{"compound": "InGeO3", "space_group": "P-31m", "method": "r2SCAN", "C11 [GPa]": 223, "C12 [GPa]": 90.8, "C13 [GPa]": 71.5, "C33 [GPa]": 151, "C44 [GPa]": 33.5, "C15 [GPa]": -9.1}